* Ge(111), with one H on each top Ge atom, etch step (*Ge)3GeCl + HF(g) → (*Ge)2GeClF + *GeH (HF breaking the Ge-Ge back bond), 1.25 nm² cell: transition-state theory on rev-vdW-DF2//r²SCAN+rVV10 (remark: r2SCAN+rVV10 missed its lab check on barriers) common logarithm of the reaction frequency per free site in s⁻¹ at 25 °C, gas supplied at 1 Torr -26.4, common logarithm of the reaction frequency per free site in s⁻¹ at 250 °C, gas supplied at 1 Torr -13.9, common logarithm of the reaction frequency per free site in s⁻¹ at 600 °C, gas supplied at 1 Torr -7.1, log10 of the rate constant (s⁻¹) from the adsorbed state at 25 °C -21.3, log10 of the rate constant (s⁻¹) from the adsorbed state at 250 °C -7.1
* amorphous Ta2O5 with 4.7 OH per nm², reaction O-AlEt2* + H2O → O-AlEt(OH)* + C2H6 (co-reactant's ligand exchange; following O-H* + AlEt3 → O-AlEt2* + C2H6; the grafted Al is bonded to one O and one OH of the surface), 1.27 nm² cell: transition-state theory on ωB97M-V//r²SCAN+rVV10 (remark: r2SCAN+rVV10 missed its lab check on barriers; a lower path may exist; one patch of a glass that a learned potential made) log10 of the number of barrier crossings per second per free site from the gas at 1 Torr, 200 °C -0.5, log10 of the number of barrier crossings per second per free site from the gas at 1 Torr, 300 °C -0.1, log10 of the number of barrier crossings per second per free site from the gas at 1 Torr, 400 °C 0.3, log10 of the rate constant in s⁻¹ from the adsorbed state at 100 °C -1.5, log10 of the rate constant in s⁻¹ from the adsorbed state at 200 °C 1.5, log10 of the rate constant in s⁻¹ from the adsorbed state at 300 °C 3.5
* otherwise H-terminated 4H-SiC(000-1) with bilayer steps, reaction H(g) + F* → HF(g) (abstraction by a radical) at a surface Si atom at a step's edge, a neighbouring Si bears H, 2.62 nm² cell: transition-state theory on r²SCAN+rVV10 (remark: this method missed its lab check on barriers) log10 of the number of barrier crossings per second per free site from the gas at 1 Torr, 1100 °C 0.6, log10 of the number of barrier crossings per second per free site from the gas at 1 Torr, 1350 °C 1.5, log10 of the number of barrier crossings per second per free site from the gas at 1 Torr, 1600 °C 2.1
* SiO<sub>2</sub>(101) surface in the α-cristobalite phase with a silanol number of 4.9 OH/nm² (single silanols), etch step (*O)SiF2(CH3) + HF(g) → *OH + SiF3(CH3)(g) (HF breaking the last Si-O back bond), 1.63 nm² cell: transition-state theory on rev-vdW-DF2//r²SCAN+rVV10 (remark: r2SCAN+rVV10 missed its lab check on barriers) decadic logarithm of the barrier-crossing frequency per vacant site in s⁻¹ from the gas at 1 Torr and 25 °C -7.9, decadic logarithm of the barrier-crossing frequency per vacant site in s⁻¹ from the gas at 1 Torr and 250 °C -3.6, decadic logarithm of the barrier-crossing frequency per vacant site in s⁻¹ from the gas at 1 Torr and 600 °C -1.3, log10 of the rate constant in s⁻¹ for reaction from the adsorbed state at 25 °C -6.3, log10 of the rate constant in s⁻¹ for reaction from the adsorbed state at 250 °C 1.5, log10 of the rate constant in s⁻¹ for reaction from the adsorbed state at 600 °C 5.6
* H-covered Si(111), reaction GeCl4(g) + H* → GeCl3* + HCl(g) (exchange with a surface group; the two bonds swap partners) at a surface Si atom, 1.15 nm² cell: transition-state theory on r²SCAN+rVV10 (remark: not checked against measurements) log10 of the number of barrier crossings per second per free site from the gas at 1 Torr, 400 °C -12.1, log10 of the number of barrier crossings per second per free site from the gas at 1 Torr, 600 °C -8.6, log10 of the number of barrier crossings per second per free site from the gas at 1 Torr, 800 °C -6.4, log10 of the number of barrier crossings per second per free site from the gas at 1 Torr, 1000 °C -4.9, log10 of the rate constant in s⁻¹ from the adsorbed state at 400 °C -2.8, log10 of the rate constant in s⁻¹ from the adsorbed state at 600 °C 0.9
* hydrogen-covered germanium (001) 2×1 surface, reaction SnCl4(g) + H* → SnCl3* + HCl(g) (exchange with a surface group; the two bonds swap partners) at a surface Sn atom next to Ge, 2.56 nm² cell: transition-state theory on r²SCAN+rVV10 (remark: not checked against measurements) log10 of the number of barrier crossings per second per free site from the gas at 1 Torr, 300 °C -4.2, log10 of the number of barrier crossings per second per free site from the gas at 1 Torr, 400 °C -3.2, log10 of the number of barrier crossings per second per free site from the gas at 1 Torr, 500 °C -2.4, log10 of the rate constant in s⁻¹ from the adsorbed state at 300 °C 3.8, log10 of the rate constant in s⁻¹ from the adsorbed state at 400 °C 5.2, log10 of the rate constant in s⁻¹ from the adsorbed state at 500 °C 6.3
* dimerized Si<sub>0.5</sub>Ge<sub>0.5</sub>(100)-(2×1) with all dimer atoms singly capped by hydrogen, etch step H2O2(g) → H2O (near the surface, with no covalent bond to it) + O (on a further Ge and its neighbour Si), with the surface's Ge-Si parted (the first reaction of H2O2 near the Si-Si back bond of (*GeH)(*Si)2SiH), near the site: one Si that starts bonded to Si at 2.35, Ge at 2.38, Ge at 2.40 and Ge at 2.41 Å, 1.22 nm² cell: transition-state theory on rev-vdW-DF2//r²SCAN+rVV10 (remark: r2SCAN+rVV10 missed its lab check on barriers; a structure isn't fully relaxed; another bond may react more easily; one random arrangement of the alloy) decadic logarithm of the barrier-crossing frequency per vacant site in s⁻¹ from the gas at 1 Torr and 25 °C 0.3, decadic logarithm of the barrier-crossing frequency per vacant site in s⁻¹ from the gas at 1 Torr and 250 °C 1.4, decadic logarithm of the barrier-crossing frequency per vacant site in s⁻¹ from the gas at 1 Torr and 600 °C 2.1, log10 of the rate constant in s⁻¹ for reaction from the adsorbed state at 25 °C 5.7, log10 of the rate constant in s⁻¹ for reaction from the adsorbed state at 250 °C 8.5, log10 of the rate constant in s⁻¹ for reaction from the adsorbed state at 600 °C 10.0
* otherwise bare InSb(110), reaction PH3(g) + Cl* → PH2* + HCl(g) (exchange with a surface group; the molecule's H atom bonds to the surface group's Cl atom, and the rest of the molecule stays on the surface) at a surface In atom, a neighbouring Sb bears H, 1.80 nm² cell: transition-state theory on RPBE//r²SCAN+rVV10 (remark: not checked against measurements; the barrier may be largely the molecule's release from another site; the products lie above the transition state; the saddle may be that of another motion) log10 of the number of barrier crossings per second per free site from the gas at 1 Torr, 300 °C -5.2, log10 of the number of barrier crossings per second per free site from the gas at 1 Torr, 400 °C -3.9, log10 of the number of barrier crossings per second per free site from the gas at 1 Torr, 500 °C -2.9, log10 of the rate constant in s⁻¹ from the adsorbed state at 300 °C 3.5, log10 of the rate constant in s⁻¹ from the adsorbed state at 400 °C 4.9
* InN (000-1) surface, 2×2, In adatoms, otherwise adsorbate-free, reaction C3H8(g) → CH(CH3)2* + H* (dissociative adsorption; CH(CH3)2 goes to the In adatom and H to the N rest atom) at an adatom and the nearest rest atom (bare In and bare N), 1.30 nm² cell: transition-state theory on RPBE//r²SCAN+rVV10 (remark: r2SCAN+rVV10 missed its lab check on barriers; a spin crossing wasn't calculated) log10 of the number of barrier crossings per second per free site from the gas at 1 Torr, 400 °C -2.9, log10 of the number of barrier crossings per second per free site from the gas at 1 Torr, 550 °C -1.8, log10 of the number of barrier crossings per second per free site from the gas at 1 Torr, 700 °C -1.0
* surface-fluorinated α-Al<sub>2</sub>O<sub>3</sub>(0001), 10.2 F nm⁻², ligand transfer F* + CCl4 → Cl* + CFCl3, which hands Cl to a top Al atom (originally bonded to 2 O and 2 F), 1.37 nm² cell: transition-state theory on ωB97M-V//r²SCAN+rVV10 (remark: r2SCAN+rVV10 missed its lab check on barriers; the starting site has a lower form; this method's largest rise lies between other states) common logarithm of the reaction frequency per free site in s⁻¹ at 150 °C, gas supplied at 1 Torr 0.7, common logarithm of the reaction frequency per free site in s⁻¹ at 250 °C, gas supplied at 1 Torr 0.8, common logarithm of the reaction frequency per free site in s⁻¹ at 350 °C, gas supplied at 1 Torr 1.0, log10 of the rate constant (s⁻¹) from the adsorbed state at 150 °C 7.1, log10 of the rate constant (s⁻¹) from the adsorbed state at 250 °C 8.1, log10 of the rate constant (s⁻¹) from the adsorbed state at 350 °C 8.7
* otherwise H-covered diamond(001)-2×1, reaction NH3(g) → NH2* + H* (dissociative adsorption) at the two atoms of one dimer (bare C and bare C), 1.01 nm² cell: transition-state theory on RPBE//r²SCAN+rVV10 (remark: r2SCAN+rVV10 missed its lab check on barriers) log10 of the number of barrier crossings per second per free site from the gas at 1 Torr, 700 °C -2.4, log10 of the number of barrier crossings per second per free site from the gas at 1 Torr, 900 °C -1.5, log10 of the number of barrier crossings per second per free site from the gas at 1 Torr, 1100 °C -0.8
* LiF(100) slab, ligand transfer F* + CH3COCl → Cl* + CH3COF, which hands Cl to a top Li atom (originally bonded to 5 F), 1.18 nm² cell: transition-state theory on rev-vdW-DF2//r²SCAN+rVV10 (remark: r2SCAN+rVV10 missed its lab check on barriers; a lower path may exist; the saddle may be that of another motion) common logarithm of the reaction frequency per free site in s⁻¹ at 150 °C, gas supplied at 1 Torr -11.3, common logarithm of the reaction frequency per free site in s⁻¹ at 250 °C, gas supplied at 1 Torr -8.9, common logarithm of the reaction frequency per free site in s⁻¹ at 350 °C, gas supplied at 1 Torr -7.3, log10 of the rate constant (s⁻¹) from the adsorbed state at 150 °C -2.8, log10 of the rate constant (s⁻¹) from the adsorbed state at 250 °C 0.0, log10 of the rate constant (s⁻¹) from the adsorbed state at 350 °C 2.0
* fluorinated wurtzite ZnO (10-10) surface with an F coverage of 11.9 nm⁻², ligand transfer F* + CF3COOH → CF3COO* + HF, which hands CF3COO to a top Zn atom (originally bonded to 4 F and 1 O), 1.34 nm² cell: transition-state theory on r²SCAN+rVV10 (remark: this method missed its lab check on barriers; a lower path may exist; the barrier may be largely the molecule's release from another site; the products lie above the transition state; the saddle may be that of another motion; the surface is metastable, as it has a lower form) common logarithm of the reaction frequency per free site in s⁻¹ at 250 °C, gas supplied at 1 Torr 3.9, common logarithm of the reaction frequency per free site in s⁻¹ at 350 °C, gas supplied at 1 Torr 3.3, log10 of the rate constant (s⁻¹) from the adsorbed state at 150 °C 5.7, log10 of the rate constant (s⁻¹) from the adsorbed state at 250 °C 7.0, log10 of the rate constant (s⁻¹) from the adsorbed state at 350 °C 7.9
* otherwise bare InAs(110), reaction AsH3(g) + CH3* → AsH2* + CH4(g) (exchange with a surface group; the molecule's H atom bonds to the surface group's C atom, and the rest of the molecule stays on the surface) at a surface In atom, a neighbouring As bears H, 1.57 nm² cell: transition-state theory on HSE06-D3(BJ)//r²SCAN+rVV10 (remark: not checked against measurements) log10 of the number of barrier crossings per second per free site from the gas at 1 Torr, 400 °C 0.6, log10 of the number of barrier crossings per second per free site from the gas at 1 Torr, 550 °C 0.9, log10 of the number of barrier crossings per second per free site from the gas at 1 Torr, 700 °C 1.1, log10 of the rate constant in s⁻¹ from the adsorbed state at 400 °C 4.8, log10 of the rate constant in s⁻¹ from the adsorbed state at 550 °C 6.0, log10 of the rate constant in s⁻¹ from the adsorbed state at 700 °C 6.9
* (0001) face of beta-Si<sub>3</sub>N<sub>4</sub> bearing 6.0 fluorine atoms and 6.0 NH groups per square nanometer, etch step (*N)SiF3 + HF(g) → *NH + SiF4(g) (HF breaking the last Si-N back bond; once the site has reacted with 2 HF), 1.50 nm² cell: transition-state theory on rev-vdW-DF2//r²SCAN+rVV10 (remark: r2SCAN+rVV10 missed its lab check on barriers) decadic logarithm of the barrier-crossing frequency per vacant site in s⁻¹ from the gas at 1 Torr and 25 °C -10.3, decadic logarithm of the barrier-crossing frequency per vacant site in s⁻¹ from the gas at 1 Torr and 250 °C -4.9, decadic logarithm of the barrier-crossing frequency per vacant site in s⁻¹ from the gas at 1 Torr and 600 °C -2.0, log10 of the rate constant in s⁻¹ for reaction from the adsorbed state at 25 °C -5.4, log10 of the rate constant in s⁻¹ for reaction from the adsorbed state at 250 °C 1.8, log10 of the rate constant in s⁻¹ for reaction from the adsorbed state at 600 °C 5.5
* sixfold-coordinated site on GaF<sub>3</sub>(01-12), ligand transfer F* + SiHCl(CH3)2 → Cl* + SiHF(CH3)2, which hands Cl to a top Ga atom (originally bonded to 6 F), 2.01 nm² cell: transition-state theory on rev-vdW-DF2//r²SCAN+rVV10 (remark: r2SCAN+rVV10 missed its lab check on barriers; a lower path may exist) common logarithm of the reaction frequency per free site in s⁻¹ at 150 °C, gas supplied at 1 Torr 1.3, common logarithm of the reaction frequency per free site in s⁻¹ at 250 °C, gas supplied at 1 Torr 1.1, common logarithm of the reaction frequency per free site in s⁻¹ at 350 °C, gas supplied at 1 Torr 1.0, log10 of the rate constant (s⁻¹) from the adsorbed state at 150 °C 2.3, log10 of the rate constant (s⁻¹) from the adsorbed state at 250 °C 4.3, log10 of the rate constant (s⁻¹) from the adsorbed state at 350 °C 5.6